{"compound": "isolated H adatom on the clean, W-terminated WC(0001) surface", "method": "transition-state theory on RPBE with r²SCAN+rVV10's prefactor", "remark": "the same calculation in r2SCAN+rVV10 missed its lab check on barriers", "hopping rate per path in the easiest direction at 25 °C [s⁻¹]": 3.5e+07, "hopping rate per path in the easiest direction at 100 °C [s⁻¹]": 4.9e+08, "hopping rate per path in the easiest direction at 250 °C [s⁻¹]": 1e+10, "hopping rate per path in the easiest direction at 400 °C [s⁻¹]": 5.6e+10}
{"compound": "single Ge atom adsorbed on monolayer MoTe₂", "method": "transition-state theory on r²SCAN+rVV10", "remark": "this method missed its lab check on barriers; functionals disagree on its spin; only a scale, as the barrier is under 3 kT", "hopping rate per path in the easiest direction at 250 °C [s⁻¹]": 1.6e+10, "hopping rate per path in the easiest direction at 400 °C [s⁻¹]": 3.2e+10}
{"compound": "Os adatom on Fe(100)", "method": "transition-state theory on r²SCAN+rVV10 with RPBE's prefactor", "remark": "this method missed its lab check on barriers", "hopping rate per path in the easiest direction at 25 °C [s⁻¹]": 1.1e-11, "hopping rate per path in the easiest direction at 100 °C [s⁻¹]": 5.8e-07, "hopping rate per path in the easiest direction at 250 °C [s⁻¹]": 0.13, "hopping rate per path in the easiest direction at 400 °C [s⁻¹]": 120}
{"compound": "single Co atom adsorbed on Cu(100) at a biaxial strain of −3%", "method": "transition-state theory on RPBE with r²SCAN+rVV10's prefactor", "remark": "not checked against measurements", "hopping rate per path in the easiest direction at 25 °C [s⁻¹]": 8300, "hopping rate per path in the easiest direction at 100 °C [s⁻¹]": 450000, "hopping rate per path in the easiest direction at 250 °C [s⁻¹]": 4.3e+07, "hopping rate per path in the easiest direction at 400 °C [s⁻¹]": 5.3e+08}
{"compound": "a single W adatom on Ru(0001) with Pd in a quarter of its top layer", "method": "transition-state theory on RPBE with r²SCAN+rVV10's prefactor", "remark": "not checked against measurements; the added element's arrangement is assumed", "hopping rate per path in the easiest direction at 25 °C [s⁻¹]": 2.1e-16, "hopping rate per path in the easiest direction at 100 °C [s⁻¹]": 9.2e-11, "hopping rate per path in the easiest direction at 250 °C [s⁻¹]": 0.00025, "hopping rate per path in the easiest direction at 400 °C [s⁻¹]": 0.89}
{"compound": "single Zn adatom on Si(100)-(2×1), with one OH and one H on each dimer, and every OH on the same side of the row", "method": "transition-state theory on rev-vdW-DF2 with r²SCAN+rVV10's prefactor", "remark": "the same calculation in r2SCAN+rVV10 missed its lab check on barriers; the adatom is only metastable, as it can react with the surface; the search for paths was incomplete; a lower route may have been missed; the saddle is unconfirmed", "hopping rate per path in the easiest direction at 25 °C [s⁻¹]": 4.4e+10, "hopping rate per path in the easiest direction at 100 °C [s⁻¹]": 1.3e+11, "hopping rate per path in the easiest direction at 250 °C [s⁻¹]": 4.3e+11}
{"compound": "a single Pt adatom on diamond(111), with one H on each top C atom", "method": "transition-state theory on PBEsol", "remark": "the same calculation in r2SCAN+rVV10 missed its lab check on barriers; it has partly or wholly broken a bond of the surface; the prefactor is assumed, and may be tenfold off", "hopping rate per path in the easiest direction at 25 °C [s⁻¹]": 1.3e-13, "hopping rate per path in the easiest direction at 100 °C [s⁻¹]": 2.3e-08, "hopping rate per path in the easiest direction at 250 °C [s⁻¹]": 0.025, "hopping rate per path in the easiest direction at 400 °C [s⁻¹]": 58}
{"compound": "a single Pb adatom on W(100)", "method": "transition-state theory on r²SCAN+rVV10", "remark": "this method missed its lab check on barriers; the program warned about an electronic state; the slab's magnetism may be an artefact", "hopping rate per path in the easiest direction at 25 °C [s⁻¹]": 0.0069, "hopping rate per path in the easiest direction at 100 °C [s⁻¹]": 6.1, "hopping rate per path in the easiest direction at 250 °C [s⁻¹]": 14000, "hopping rate per path in the easiest direction at 400 °C [s⁻¹]": 1e+06}
{"compound": "lone Co adatom on two epitaxial Ru monolayers strained to the in-plane lattice of the underlying Pt(111)", "method": "transition-state theory on PBEsol with r²SCAN+rVV10's prefactor", "remark": "not checked against measurements; the added element's arrangement is assumed", "hopping rate per path in the easiest direction at 25 °C [s⁻¹]": 1.5e+06, "hopping rate per path in the easiest direction at 100 °C [s⁻¹]": 2.8e+07, "hopping rate per path in the easiest direction at 250 °C [s⁻¹]": 8.3e+08, "hopping rate per path in the easiest direction at 400 °C [s⁻¹]": 5.4e+09}
{"compound": "single Cl adatom on uncoated InP(110)", "method": "transition-state theory on r²SCAN+rVV10", "remark": "this method missed its lab check on barriers", "hopping rate per path in the easiest direction at 25 °C [s⁻¹]": 2.3e+06, "hopping rate per path in the easiest direction at 100 °C [s⁻¹]": 3.5e+07, "hopping rate per path in the easiest direction at 250 °C [s⁻¹]": 7.9e+08, "hopping rate per path in the easiest direction at 400 °C [s⁻¹]": 4.4e+09}
{"compound": "a single Al adatom on Al(111) with Cu in a quarter of its top layer", "method": "transition-state theory on r²SCAN+rVV10", "remark": "not checked against measurements; the added element's arrangement is assumed", "hopping rate per path in the easiest direction at 25 °C [s⁻¹]": 12, "hopping rate per path in the easiest direction at 100 °C [s⁻¹]": 2800, "hopping rate per path in the easiest direction at 250 °C [s⁻¹]": 1.4e+06, "hopping rate per path in the easiest direction at 400 °C [s⁻¹]": 4.4e+07}
{"compound": "a single Ta adatom on bare α-Al2O3(0001)", "method": "transition-state theory on r²SCAN+rVV10", "remark": "this method missed its lab check on barriers; assumes that the spin changes freely along the path", "hopping rate per path in the easiest direction at 25 °C [s⁻¹]": 7.1e-09, "hopping rate per path in the easiest direction at 100 °C [s⁻¹]": 0.00011, "hopping rate per path in the easiest direction at 250 °C [s⁻¹]": 6.8, "hopping rate per path in the easiest direction at 400 °C [s⁻¹]": 3100}
{"compound": "a single Na adatom on Mo(100)", "method": "transition-state theory on RPBE with PBEsol's prefactor", "remark": "the same calculation in r2SCAN+rVV10 missed its lab check on barriers", "hopping rate per path in the easiest direction at 25 °C [s⁻¹]": 2.5e+10, "hopping rate per path in the easiest direction at 100 °C [s⁻¹]": 6e+10}
{"compound": "single Mn atom adsorbed on Ti(0001) at a biaxial strain of −1.5%", "method": "transition-state theory on RPBE with PBEsol's prefactor", "remark": "not checked against measurements; the adatom is metastable, as it's lower once it enters or rearranges the surface; functionals disagree on its spin; only a scale, as the barrier is under 3 kT", "hopping rate per path in the easiest direction at 25 °C [s⁻¹]": 3.1e+12, "hopping rate per path in the easiest direction at 100 °C [s⁻¹]": 3.4e+12, "hopping rate per path in the easiest direction at 250 °C [s⁻¹]": 3.8e+12, "hopping rate per path in the easiest direction at 400 °C [s⁻¹]": 4e+12}
{"compound": "Bi adatom on Au(111)", "method": "transition-state theory on r²SCAN+rVV10", "remark": "this method missed its lab check on barriers", "hopping rate per path in the easiest direction at 25 °C [s⁻¹]": 1.6e+09, "hopping rate per path in the easiest direction at 100 °C [s⁻¹]": 6.4e+09, "hopping rate per path in the easiest direction at 250 °C [s⁻¹]": 3.2e+10, "hopping rate per path in the easiest direction at 400 °C [s⁻¹]": 7.8e+10}
{"compound": "isolated Al adatom on a 1T-PtSe₂ monolayer", "method": "transition-state theory on rev-vdW-DF2 with r²SCAN+rVV10's prefactor", "remark": "the same calculation in r2SCAN+rVV10 missed its lab check on barriers", "hopping rate per path in the easiest direction at 25 °C [s⁻¹]": 5.7e+07, "hopping rate per path in the easiest direction at 100 °C [s⁻¹]": 5.7e+08, "hopping rate per path in the easiest direction at 250 °C [s⁻¹]": 8e+09, "hopping rate per path in the easiest direction at 400 °C [s⁻¹]": 3.5e+10}
{"compound": "individual Sb adatom on a bare (100)-oriented cubic TaN substrate with structural distortion", "method": "transition-state theory on rev-vdW-DF2", "remark": "the same calculation in r2SCAN+rVV10 missed its lab check on barriers; a lower route may have been missed; a soft, vacancy-free slab, unlike the real crystal", "hopping rate per path in the easiest direction at 25 °C [s⁻¹]": 270000, "hopping rate per path in the easiest direction at 100 °C [s⁻¹]": 6e+06, "hopping rate per path in the easiest direction at 250 °C [s⁻¹]": 2e+08, "hopping rate per path in the easiest direction at 400 °C [s⁻¹]": 1.4e+09}
{"compound": "H adatom on Pd(111)", "method": "transition-state theory on RPBE with PBEsol's prefactor", "remark": "the same calculation in r2SCAN+rVV10 missed its lab check on barriers; the slab's magnetism may be an artefact", "hopping rate per path in the easiest direction at 25 °C [s⁻¹]": 4e+10, "hopping rate per path in the easiest direction at 100 °C [s⁻¹]": 1.3e+11, "hopping rate per path in the easiest direction at 250 °C [s⁻¹]": 5.2e+11}
{"compound": "a single Re adatom on bare GaN(10-10)", "method": "transition-state theory on HSE06//r²SCAN+rVV10 with r²SCAN+rVV10's prefactor", "remark": "the same calculation in r2SCAN+rVV10 missed its lab check on barriers; the adatom is metastable, as it's lower once it enters or rearranges the surface; assumes that the spin changes freely along the path", "hopping rate per path in the easiest direction at 25 °C [s⁻¹]": 140000, "hopping rate per path in the easiest direction at 100 °C [s⁻¹]": 5e+06, "hopping rate per path in the easiest direction at 250 °C [s⁻¹]": 2.9e+08, "hopping rate per path in the easiest direction at 400 °C [s⁻¹]": 2.8e+09}
{"compound": "a single Os adatom on Ta(110)", "method": "transition-state theory on RPBE with r²SCAN+rVV10's prefactor", "remark": "the same calculation in r2SCAN+rVV10 missed its lab check on barriers", "hopping rate per path in the easiest direction at 25 °C [s⁻¹]": 0.019, "hopping rate per path in the easiest direction at 100 °C [s⁻¹]": 12, "hopping rate per path in the easiest direction at 250 °C [s⁻¹]": 18000, "hopping rate per path in the easiest direction at 400 °C [s⁻¹]": 1.1e+06}
{"compound": "single Ni atom adsorbed on Co(0001) at a biaxial strain of −1.5%", "method": "transition-state theory on RPBE", "remark": "not checked against measurements", "hopping rate per path in the easiest direction at 25 °C [s⁻¹]": 1.6e+10, "hopping rate per path in the easiest direction at 100 °C [s⁻¹]": 4.3e+10}
{"compound": "isolated Cu adatom on a 1T-PtS₂ monolayer", "method": "transition-state theory on HSE06//r²SCAN+rVV10 with r²SCAN+rVV10's prefactor", "remark": "the same calculation in r2SCAN+rVV10 missed its lab check on barriers; the program warned about an electronic state; may depend on the cell and k-mesh", "hopping rate per path in the easiest direction at 25 °C [s⁻¹]": 5.2e+08, "hopping rate per path in the easiest direction at 100 °C [s⁻¹]": 2.8e+09, "hopping rate per path in the easiest direction at 250 °C [s⁻¹]": 1.8e+10, "hopping rate per path in the easiest direction at 400 °C [s⁻¹]": 5.3e+10}
{"compound": "single In atom adsorbed on 4H-SiC(0001) whose top-layer Si atoms each carry one H", "method": "transition-state theory on rev-vdW-DF2 with r²SCAN+rVV10's prefactor", "remark": "the same calculation in r2SCAN+rVV10 missed its lab check on barriers; only a scale, as the barrier is under 3 kT", "hopping rate per path in the easiest direction at 25 °C [s⁻¹]": 3.6e+11, "hopping rate per path in the easiest direction at 100 °C [s⁻¹]": 4.1e+11, "hopping rate per path in the easiest direction at 250 °C [s⁻¹]": 4.8e+11, "hopping rate per path in the easiest direction at 400 °C [s⁻¹]": 5.3e+11}
{"compound": "Ag adatom on Ni(100)", "method": "transition-state theory on r²SCAN+rVV10 with RPBE's prefactor", "remark": "this method missed its lab check on barriers", "hopping rate per path in the easiest direction at 25 °C [s⁻¹]": 200000, "hopping rate per path in the easiest direction at 100 °C [s⁻¹]": 5.1e+06, "hopping rate per path in the easiest direction at 250 °C [s⁻¹]": 2e+08, "hopping rate per path in the easiest direction at 400 °C [s⁻¹]": 1.6e+09}
{"compound": "isolated Au adatom on Rh(111) under 3% biaxial tensile strain", "method": "transition-state theory on PBEsol", "remark": "not checked against measurements", "hopping rate per path in the easiest direction at 25 °C [s⁻¹]": 3.9e+09, "hopping rate per path in the easiest direction at 100 °C [s⁻¹]": 1.2e+10, "hopping rate per path in the easiest direction at 250 °C [s⁻¹]": 4.5e+10}
{"compound": "single S adatom on uncoated TaC(100)", "method": "transition-state theory on r²SCAN+rVV10", "remark": "this method missed its lab check on barriers", "hopping rate per path in the easiest direction at 25 °C [s⁻¹]": 26000, "hopping rate per path in the easiest direction at 100 °C [s⁻¹]": 1.1e+06, "hopping rate per path in the easiest direction at 250 °C [s⁻¹]": 7.7e+07, "hopping rate per path in the easiest direction at 400 °C [s⁻¹]": 8.3e+08}
{"compound": "single Al adatom on monolayer h-BN under 1.5% of biaxial tension", "method": "transition-state theory on rev-vdW-DF2 with r²SCAN+rVV10's prefactor", "remark": "the same calculation in r2SCAN+rVV10 missed its lab check on barriers; only a scale, as the barrier is under 3 kT", "hopping rate per path in the easiest direction at 25 °C [s⁻¹]": 4.8e+11, "hopping rate per path in the easiest direction at 100 °C [s⁻¹]": 6.8e+11, "hopping rate per path in the easiest direction at 250 °C [s⁻¹]": 1e+12, "hopping rate per path in the easiest direction at 400 °C [s⁻¹]": 1.3e+12}
{"compound": "Ga adatom on Ir(100)", "method": "transition-state theory on PBEsol with r²SCAN+rVV10's prefactor", "remark": "the same calculation in r2SCAN+rVV10 missed its lab check on barriers", "hopping rate per path in the easiest direction at 25 °C [s⁻¹]": 0.0088, "hopping rate per path in the easiest direction at 100 °C [s⁻¹]": 8.5, "hopping rate per path in the easiest direction at 250 °C [s⁻¹]": 22000, "hopping rate per path in the easiest direction at 400 °C [s⁻¹]": 1.7e+06}